PdK2O2 (space group Cmc21), neutral vacant palladium site, supercell size: 30 atoms by DD-r2SCANH => theoretical occupied-unoccupied gap 1.787 eV, total spin moment per cell 2 μB, largest local magnetic moment (spin contribution) 0.421 μB
NiCo3Ir (space group Cm) by HSEsol => volume 12.2 Å^3/atom